DFT results

formula  symmetry  theory  result  lab value
BaRh2Ge2  I4/mmm, tetragonal  r²SCAN  magnetic moment per atom 0.00 μB per atom  -
HfNi2Ge2  I4/mmm, tetragonal  r²SCAN  crystal density 10.14 g/cm^3; decomposition energy (negative if stable) 109 meV per atom; crystal binding energy relative to isolated atoms 5.16 eV atom⁻¹; N(EF) 0.48 per eV per atom  -
BaSi2O2N2  Cmc21  HSE06 with spin-orbit coupling  calculated Eg 4.45 eV  BaSi2O2N2 (phase not stated): band gap = 6.6 eV
LiPtBi  P4/nmm, tetragonal  r2SCAN+rVV10  calculated Eg 0.00 eV  -